According to optB88-vdW//rev-vdW-DF2, O$_3$* dissociation to O$_2$* and O* on the Ir(111) surface with 1.2 preadsorbed EtCp ligands per nm² (slab area 1.61 × 10⁻¹⁴ cm² per cell) (remark: the same calculation in rev-vdW-DF2 missed its lab check on clean surfaces' barriers; an adsorbed state may be short-lived; it may split as it lands; no saddle, as the path falls straight to the products) has an energy of the proposed path's top above the adsorbed reactant of 0.06 eV.
At the r²SCAN+rVV10//rev-vdW-DF2 level, the reaction Al(CH3CH(CH2)CH3)(MeCp)* → Al(CH3CH(CH2)CH3)* + (MeCp)* on Al/Sc-terminated Al3Sc(111) (remark: the same calculation in rev-vdW-DF2 missed its lab check; no saddle, as the path falls straight to the products) shows an energy of the proposed path's top above the adsorbed reactant of 0.06 eV.
According to rev-vdW-DF2, the reaction HfCp(NH)Cl2* → Hf(HCl)CpNCl* on Hf/N-terminated HfN(100) (remark: this method missed its lab check; no saddle, and the path may rise further) has an energy of the proposed path's top above the adsorbed reactant of 3.19 eV.
According to rev-vdW-DF2, the reaction Ti(CH3)Cl3* → TiCl3* + CH3* on Al-terminated γ-TiAl(110) precovered with 8.8 Cl per nm² (slab area 1.37 × 10⁻¹⁴ cm² per cell) (remark: this method missed its lab check on clean surfaces' barriers; the surface itself rearranges; the layer rearranges into a lower form than its reference; an adsorbed state may be short-lived; the layer has a lower arrangement that the search missed; counts from the reactant's rearranged layer; the top may be too high, as its layer is in a higher form than the reactant's; the search may have missed a lower arrangement of the layer; may include a further rebuilding of the surface; the layer is metastable; no saddle, and the path may rise further) has an energy of the proposed path's top above the adsorbed reactant of 1.76 eV.
According to rev-vdW-DF2, the reaction Al(N(CH3)2)I2* → Al(N(CH3)2)I* + I* on Al-terminated D023-ZrAl3(110) (remark: this method missed its lab check; no saddle was found on the path; the top lies below the separated reactants or products) has an energy of the proposed path's top above the adsorbed reactant of -0.07 eV and an energy of the proposed path's top relative to the gas-phase reactant of -2.91 eV.
According to rev-vdW-DF2, the reaction AlH3(N(CH3)3)* → AlH3* + N(CH3)3* on Ru(0001) precovered with 13.8 Al per nm² (1.02 nm² cell) (remark: this method missed its lab check on clean surfaces' barriers; an adsorbed state may be short-lived; the surface itself rearranges; no saddle, as the path falls straight to the products) has an energy of the proposed path's top above the adsorbed reactant of 0.13 eV.
At the rev-vdW-DF2 level, the reaction Cu(CH3N(CH2)CH2CH(CH3)O)(dmap)* → Cu(dmap)* + CH3N(CH2)CH2CH(CH3)O* on Al/Cu-terminated θ-CuAl2(101) (dmap: 1-dimethylamino-2-propoxide) (remark: this method missed its lab check; the surface itself rearranges; no saddle was found on the path; the top lies below the separated reactants or products) shows an energy of the proposed path's top above the adsorbed reactant of -0.03 eV.
At the r²SCAN+rVV10//rev-vdW-DF2 level, the surface step Mo(acac)3* → Mo(acac)2* + acac* on a slab of Mo(110) carrying 1.1 preadsorbed acetylacetonate per nm² (1.75 nm² cell, acac: acetylacetonate) (remark: the same calculation in rev-vdW-DF2 missed its lab check on clean surfaces' barriers; the layer rearranges into a higher form than its reference, and a lower one may exist; the barrier may be far too high, as the path may not begin at the reactant's lowest pose; close to its periodic image, so may depend on the cell's size; the search may have missed a lower arrangement of the layer; no saddle, and the path may rise further) shows an energy of the proposed path's top above the adsorbed reactant of 0.49 eV.
According to RPBE//rev-vdW-DF2, dissociation of adsorbed cyclo[CH(SiI)CHCHCHCH] into cyclo[CH(Si)CHCHCHCH]* and I* on Si/Ti-terminated Ti$_5$Si$_3$(0001) (remark: the program warned about an electronic state; no saddle, as the path falls straight to the products; the top lies below the separated reactants or products) has an energy of the proposed path's top above the adsorbed reactant of -0.15 eV.
According to RPBE//rev-vdW-DF2, the elementary step *SiBr$_2$CH$_3$ → *SiBrCH$_3$ + *Br on tetragonal-phase MoSi$_2$(110) with mixed Mo/Si termination (remark: no saddle, and the path may rise further) has an energy of the proposed path's top above the adsorbed reactant of 0.13 eV.
According to r²SCAN+rVV10//rev-vdW-DF2, Co(CO)$_3$* dissociation to Co(CO)$_2$* + CO* on CoSi$_2$(111)-Si (remark: the same calculation in rev-vdW-DF2 missed its lab check; the barrier may be far too high, as the top wasn't joined to the reactant; no saddle, as the path falls straight to the products) has an energy of the proposed path's top above the adsorbed reactant of 0.23 eV.
According to r²SCAN+rVV10//rev-vdW-DF2, the reaction Nb(CH3)3Cl2* → Nb(CH3)3Cl* + Cl* on Si-terminated NbSi2(10-12) precovered with 6.5 CH3 per nm² (1.53 nm² cell) (remark: the same calculation in rev-vdW-DF2 missed its lab check on clean surfaces' barriers; the surface itself rearranges; the barrier may be far too high, as the path may not begin at the reactant's lowest pose; the layer rearranges into a higher form than its reference, and a lower one may exist; may include a further rebuilding of the surface; no saddle was found on the path) has an energy of the proposed path's top above the adsorbed reactant of 1.92 eV.